Calculated properties

Q: What does PBEsol give for YScGaN3 (space group P3m1) (-1% uniaxial strain along [11-20])?
A: The calculated energy gap is 0.70 eV.

Q: What does PBEsol give for Ca₂BaP₂ (space group Cmc2₁, orthorhombic)?
A: The formation energy from the elements is -1.10 eV atom⁻¹.

Q: What does SCAN give for AuFeV₆ (space group Pm3̄, cubic) (applied [110]–[001] shear of +3.6%)?
A: The density of states within about 0.2 eV of the Fermi energy is 0.960 states/eV per atom, the energy difference ΔE with respect to the unstrained lattice is 3.807 meV/atom and the shear stress σs is 2.862 GPa.

Task: estimate the vdW-DF-cx result for Ti₂NbS₆ (space group P3̄m1, trigonal) (3 GPa).
Answer: density of states within about 0.2 eV of the Fermi energy 0.361 states/eV per atom

Task: estimate the rev-vdW-DF2 result for Bi₄PbTe₇ (space group P3̄m1, trigonal).
Answer: lattice parameter a 4.453 Å, c 24.21 Å, ρ_calc 7.732 g/cm³ and mean nearest-neighbour distance 3.142 Å
When it is measured, a = 4.44 Å (GeSb4Te7 type, trigonal, cell with tripled c axis) and the density is 7.94 g/cm³ (kochkarite, measured specific gravity, natural mineral).

Q: What does PBE give for SnSi₄C₅ (space group R3m, rhombohedral) (uniaxial [0001] strain of +1.6%, laterally clamped)?
A: The hole effective mass mh* harmonically averaged over directions is 0.596 mₑ, the energy difference ΔE with respect to the unstrained lattice is 4.222 meV/atom and the uniaxial stress (+ tensile, − compressive) is 7.302 GPa.

Task: estimate the optB88-vdW result for a 2D form of Ga₆TeSe₂S₃ (+0.8% uniaxial strain along the shortest lattice vector).
Answer: calculated lowest direct bandgap 1.939 eV

Task: estimate the PBE result for TaLiO₃ (space group R3̄c, rhombohedral) (remark: without LO-TO splitting).
Answer: highest phonon wavenumber at q = 0 (without LO–TO splitting) 884 cm^-1